{"compound": "MgZnO2", "space_group": "R-3m", "method": "r²SCAN+rVV10", "enthalpy of formation [eV/atom]": -2.3}
{"compound": "hexagonal La12Ni23PdRh36", "space_group": "P-6m2", "method": "r2SCAN", "enthalpy of formation [eV/atom]": -0.4}
{"compound": "monoclinic ordered Ta0.25Nb0.75VO5", "space_group": "Pm", "method": "r²SCAN+rVV10", "enthalpy of formation [eV/atom]": -2.7}
{"compound": "orthorhombic S3Sr", "space_group": "Aea2", "method": "r2SCAN", "enthalpy of formation [eV/atom]": -1.2}
{"compound": "tetragonal HgTl2", "space_group": "I4/mmm", "method": "r²SCAN+rVV10", "enthalpy of formation [eV/atom]": 0.0}
{"compound": "Pd3Cu", "space_group": "I4/mmm", "method": "OFR2", "enthalpy of formation [eV/atom]": -0.1}
{"compound": "trigonal Cu2PbS4Si", "space_group": "P3_221", "method": "r2SCAN", "enthalpy of formation [eV/atom]": -0.6}
{"compound": "orthorhombic CGaTa3", "space_group": "Cmcm", "method": "PBEsol", "enthalpy of formation [eV/atom]": -0.5}